First-principles data

triclinic Mg2Li2Ge5O13 (P-1) was studied in r2SCAN meta-GGA, where its formation energy equals -2.08 eV per atom. triclinic Fe7O20P4 (P-1) was studied in r2SCAN+U, where its formation energy equals -2.08 eV per atom. hexagonal In3Pd2Na (P6/mmm) was studied in r2SCAN+rVV10, where its formation energy equals -0.35 eV per atom. Within HSE06 hybrid DFT, sulvanite-type NbCu3Se4 is found to have a formation energy of -0.67 eV per atom. Within r2SCAN meta-GGA, orthorhombic SnPd2Ba (Pnma) is found to have a formation energy of -0.71 eV per atom. ZrTa3C4 (Cmmm) was studied in r2SCAN meta-GGA, where its formation energy equals -0.79 eV per atom. tetragonal CuMn3Nd2Ge4 (P-4m2) was studied in r2SCAN meta-GGA, where its formation energy equals -0.60 eV per atom. Within r2SCAN meta-GGA, Mn3Co3Ga2 (R3m) is found to have a formation energy of -0.25 eV per atom. Within r2SCAN meta-GGA, Ag10Si4O13 (P-1) is found to have a formation energy of -1.41 eV per atom. Within r2SCAN meta-GGA, spinel In2HgS4 is found to have a formation energy of -0.64 eV per atom. orthorhombic Ga3Pt4La2 (Cmce) was studied in r2SCAN meta-GGA, where its formation energy equals -1.05 eV per atom. cubic In2MgS4 (Fd-3m) was studied in r2SCAN+rVV10, where its formation energy equals -1.06 eV per atom. Within r2SCAN+rVV10, monoclinic Ca2P6O17 (P2_1) is found to have a formation energy of -2.60 eV per atom. Within r2SCAN meta-GGA, Mn5Ga (Cmmm) is found to have a formation energy of -0.10 eV per atom. Cs2AgCd (R3m) was studied in r2SCAN meta-GGA, where its formation energy equals -0.01 eV per atom. monoclinic Sb3Se2 (C2/m) was studied in r2SCAN+rVV10, where its formation energy equals -0.13 eV per atom. orthorhombic Bi2PbBa2 (Immm) was studied in r2SCAN meta-GGA, where its formation energy equals -0.89 eV per atom. Within r2SCAN meta-GGA, monoclinic HgLa2S4 (C2/m) is found to have a formation energy of -1.85 eV per atom. Within HSEsol, orthorhombic Lu2Te3 (Fddd) is found to have a formation energy of -1.56 eV per atom. Within r2SCAN+rVV10, rhombohedral SnPbTe2 (R-3m) is found to have a formation energy of -0.38 eV per atom. triclinic Li2Se2 (P-1) was studied in r2SCAN meta-GGA, where its formation energy equals -1.02 eV per atom. BaGa2As2 (P2/m) was studied in r2SCAN meta-GGA, where its formation energy equals -0.79 eV per atom. Within r2SCAN meta-GGA, orthorhombic Li2KAs (Pmmn) is found to have a formation energy of -0.72 eV per atom. Within r2SCAN meta-GGA, monoclinic NaMg2Al6VSi6O31B3H3 (Cm) is found to have a formation energy of -2.88 eV per atom. cubic RhRb3F6 (Fm-3m) was studied in r2SCAN+rVV10, where its formation energy equals -2.62 eV per atom. orthorhombic CrO5P (Pnma) was studied in r2SCAN+rVV10, where its formation energy equals -2.13 eV per atom. Within r2SCAN meta-GGA, monoclinic Ga2HgSe3 (P2_1/m) is found to have a formation energy of -0.53 eV per atom. Within r2SCAN+rVV10, SmAsTe (Pnma) is found to have a formation energy of -1.44 eV per atom. tetragonal MnBa2O4 (I4/mmm) was studied in r2SCAN meta-GGA, where its formation energy equals -2.66 eV per atom. Experimentally, Mn7SiO12 (I41/acd) has a formation enthalpy of -4260 kJ/mol (braunite, 298.15 K). Within r2SCAN+U, tetragonal Mn7SiO12 (I4_1/acd) is found to have a formation energy of -2.23 eV per atom. Within r2SCAN meta-GGA, EuPaS4 (I41/amd) is found to have a formation energy of -1.88 eV per atom. BiRhS (P213) was studied in r2SCAN meta-GGA, where its formation energy equals -0.50 eV per atom.